PBEsol ΔSCF on r2SCAN+rVV10 geometries gives a surface Ga atom (bonded to 5 O, and to N of the adsorbate; 1.7 Å below the adsorbate-free surface's top heavy atom) beside the adsorbed product of the step O-H* + Zr(NMe2)4 → O-Zr(NMe2)3* + HNMe2 on hydroxylated (010) surface of β-Ga₂O₃ with OH densities of 5.8 nm⁻² (terminal) and 5.8 nm⁻² (bridging) (adsorbed at an areal density of 0.73/nm²) (remark: its lab check passed, but had no case like this; its calibration, in a metal, may not carry over; the product may have lower forms) a Ga 2p3/2 core-level binding energy (CLBE, from the surface's pre-adsorption vacuum level, aligned to one measured peak) of 1121.81 eV.

r2SCAN ΔSCF on r2SCAN+rVV10 geometries gives a Ga atom (in C2H5Ga; bonded to C, and to 3 Pt of the surface) of reacted GaEt3 (split into C2H5Ga (on Pt) and 2 × C2H5 (on Pt)) on bare Pt(111) surface (adsorbed at an areal density of 0.94/nm²) (remark: its lab check passed, but had no case like this; its calibration, in a metal, may not carry over; other products may be lower) an EB(Ga 2p3/2) (EF = 0, calibrated to one experimental line) of 1116.20 eV.

r2SCAN ΔSCF on r2SCAN+rVV10 geometries gives a surface Ga atom (bonded to 3 As, and to Cl of the adsorbate; 0.2 Å below the adsorbate-free surface's top heavy atom) beside reacted SiHCl3 (split into Cl2HSi (on As) and Cl (on Ga)) on clean GaAs(110) slab (adsorbed at an areal density of 0.74/nm²) (remark: its lab check passed, but had no case like this; its calibration, in a metal, may not carry over; other products may be lower) a Ga 2p3/2 core-level binding energy (CLBE, from the surface's pre-adsorption vacuum level, aligned to one measured peak) of 1121.98 eV.

r2SCAN ΔSCF on r2SCAN+rVV10 geometries predicts that a surface Ga atom (bonded to 3 N, and to C of the adsorbate; 0.1 Å above the adsorbate-free surface's top heavy atom; one of 2 alike) beside intact adsorbed hexafluorobutadiene on clean GaN(101̄0) slab (adsorbed at an areal density of 1.01/nm²) (remark: its lab check passed, but had no case like this; its calibration, in a metal, may not carry over) has a Ga 2p3/2 core-level binding energy (CLBE, from the surface's pre-adsorption vacuum level, aligned to one measured peak) of 1121.84 eV.